Task: estimate the DFT (r2SCAN) result for the (110) surface of GdV2Al20 in Fd-3m (ending in 4.5 Al (out of 5 Al) over 2 Al and, on the other side, ending in 0.5 Al (out of 5 Al) over GdVAl5, 5 Al, 2 Al, VAl, 2 Al, 5 Al, GdVAl5, 5 Al and 2 Al).
Answer: mean E_surf 1.32 J/m2 and mean tensile surface stress averaged over in-plane directions 1.3 N/m

Q: What does r²SCAN+rVV10 give for the (10-14) face of cadmium sulfide (CdS) in R3m (Cd-terminated, with S beneath and, on the other side, Cd-terminated, with Cd and S beneath)?
A: The mean E_surf is 0.69 J/m2, the E − E_VBM of occupied surface states is 0.21 eV and the mean tensile surface stress averaged over in-plane directions is -0.1 N/m.

Q: What does DFT (r2SCAN) give for the (100) face of yttrium borate (YBO3) in Cmcm (YBO3-terminated, with O beneath and, on the other side, O-terminated, with B beneath)?
A: The mean E_surf is 0.81 J/m2, the E − E_VBM of occupied surface states is 0.28 eV, the energy of the lowest unoccupied surface state below the CBM is 0.23 eV and the mean tensile surface stress averaged over in-plane directions is 0.5 N/m.

Task: estimate the DFT (r2SCAN) result for the (0001) face of Mg15Si in P-6m2 (Mg3Si-terminated, with 3 Mg beneath and, on the other side, terminated by 3 Mg, with Mg beneath).
Answer: mean E_surf 0.58 J/m2 and mean tensile surface stress averaged over in-plane directions 1.2 N/m

Task: estimate the DFT (r2SCAN) result for the (110) face of Ca2Fe7O11 in C2/m (O-terminated, with Ca beneath and, on the other side, Ca-terminated, with FeO beneath).
Answer: mean E_surf 1.24 J/m2, E − E_VBM of occupied surface states 0.12 eV and mean tensile surface stress averaged over in-plane directions 0.6 N/m

Task: estimate the r²SCAN+rVV10 result for the (01-18) face of PbSnTe2 in R3m (Te-terminated, with Sn beneath and, on the other side, Pb-terminated, with Te beneath).
Answer: mean E_surf 0.36 J/m2 and mean tensile surface stress averaged over in-plane directions 0.2 N/m

Task: estimate the DFT (r2SCAN) result for the (001) surface of BaAu2Sn2 in P4/nmm (ending in half a plane of Ba over Sn and, on the other side, ending in half a plane of Ba over Au).
Answer: mean E_surf 0.89 J/m2 and mean tensile surface stress averaged over in-plane directions -0.3 N/m

Q: What does DFT (r2SCAN) give for the (10-11) surface of Ta4AlC3 in P63/mmc (ending in TaAl (out of TaAlC) over Ta, C, TaC (out of Ta2C) and C and, on the other side, ending in Ta (out of Ta2C) over Ta, C (out of TaAlC) and C)?
A: The mean E_surf is 2.53 J/m2 and the mean tensile surface stress averaged over in-plane directions is 2.0 N/m.

Q: What does DFT (r2SCAN) give for the (001) surface of Ti5TaC4 in C2/m (ending in Ti over C and, on the other side, ending in Ti over Ti and C)?
A: The mean E_surf is 2.45 J/m2 and the mean tensile surface stress averaged over in-plane directions is 0.2 N/m.

Q: What does DFT (r2SCAN) give for the (100) surface of La3Ni4Ga2 in C2/m (ending in La over Ni and, on the other side, ending in Ni over La)?
A: The mean E_surf is 1.11 J/m2 and the mean tensile surface stress averaged over in-plane directions is 0.6 N/m.

Q: What does DFT (r2SCAN) give for the (100) face of DyMg in Pm-3m (Mg-terminated, with Dy beneath and, on the other side, Dy-terminated, with Mg beneath)?
A: The mean E_surf is 1.03 J/m2 and the mean tensile surface stress averaged over in-plane directions is 1.4 N/m.

Task: estimate the DFT (r2SCAN) result for the (001) face of Y3Au2Al in P4/mmm (Y-terminated, with Al beneath and, on the other side, Au-terminated, with Y beneath).
Answer: mean E_surf 1.41 J/m2 and mean tensile surface stress averaged over in-plane directions 0.8 N/m

Q: What does DFT (r2SCAN) give for the (110) surface of Sc4Co7Ge6 in Im-3m (ending in half a plane of Co over 2 Ge and, on the other side, ending in half a plane of Co over Sc2CoGe2)?
A: The mean E_surf is 1.94 J/m2 and the mean tensile surface stress averaged over in-plane directions is 0.4 N/m.

Q: What does DFT (r2SCAN) give for the (010) face of Ti3VN4 in Cmmm (TiVN2-terminated, with Ti2N2 beneath and, on the other side, Ti2N2-terminated, with TiVN2 beneath)?
A: The mean E_surf is 1.50 J/m2 and the mean tensile surface stress averaged over in-plane directions is 4.4 N/m.

Task: estimate the DFT (r2SCAN) result for the (10-10) face of SrPtSbO6 in P312 (SrO2-terminated, with Pt beneath and, on the other side, Sb-terminated, with 2 O beneath).
Answer: mean E_surf 1.34 J/m2 and mean tensile surface stress averaged over in-plane directions -0.5 N/m

Task: estimate the DFT (r2SCAN) result for the (110) face of BaSi6N8 in Imm2 (terminated by half a layer of Ba, with N beneath).
Answer: mean E_surf 1.87 J/m2, E − E_VBM of occupied surface states 0.11 eV, energy of the lowest unoccupied surface state below the CBM 0.58 eV and mean tensile surface stress averaged over in-plane directions -0.8 N/m

Q: What does DFT (r2SCAN) give for the (001) surface of SmAgAs2 in P4/nmm (ending in 2 As over Sm and, on the other side, ending in Sm over As)?
A: The mean E_surf is 1.43 J/m2 and the mean tensile surface stress averaged over in-plane directions is -0.1 N/m.

Q: What does DFT (r2SCAN) give for the (111) face of PdBe5 in F-43m (Be-terminated, with Be and Pd beneath and, on the other side, terminated by 3 Be, with Pd beneath)?
A: The mean E_surf is 2.26 J/m2 and the mean tensile surface stress averaged over in-plane directions is 1.1 N/m.

Task: estimate the r²SCAN+rVV10 result for the (110) face of BiIn2S4 in Imma (terminated by half a layer of In, with S beneath).
Answer: mean E_surf 0.36 J/m2 and mean tensile surface stress averaged over in-plane directions 0.8 N/m

Task: estimate the r²SCAN+rVV10 result for the (10-11) face of Rb4CaBr6 in R-3c (Br-terminated, with 2 Rb beneath and, on the other side, Rb-terminated, with Br beneath).
Answer: mean E_surf 0.28 J/m2, E − E_VBM of occupied surface states 0.31 eV and mean tensile surface stress averaged over in-plane directions 0.0 N/m

Task: estimate the DFT (r2SCAN) result for the (001) face of ScMnFe in Imma (Sc-terminated, with 2 Mn beneath and, on the other side, terminated by 2 Fe, with Sc beneath).
Answer: mean E_surf 1.88 J/m2 and mean tensile surface stress averaged over in-plane directions 0.0 N/m

Q: What does DFT (r2SCAN) give for the (210) face of ordered Hf0.25Zr0.75N in Pm-3m (Zr2N2-terminated, with HfZrN2 beneath and, on the other side, HfZrN2-terminated, with Zr2N2 beneath)?
A: The mean E_surf is 2.31 J/m2 and the mean tensile surface stress averaged over in-plane directions is 2.3 N/m.

Q: What does DFT (r2SCAN) give for the (11-21) face of La3Ga5TaO14 in P321 (O-terminated, with GaO2 beneath and, on the other side, terminated by 2 O, with O beneath)?
A: The mean E_surf is 0.73 J/m2 and the mean tensile surface stress averaged over in-plane directions is 1.8 N/m.

Q: What does DFT (r2SCAN) give for the (100) surface of Heusler YCu2In in Fm-3m (ending in 2 Cu over YIn and, on the other side, ending in YIn over 2 Cu)?
A: The mean E_surf is 1.33 J/m2 and the mean tensile surface stress averaged over in-plane directions is 1.8 N/m.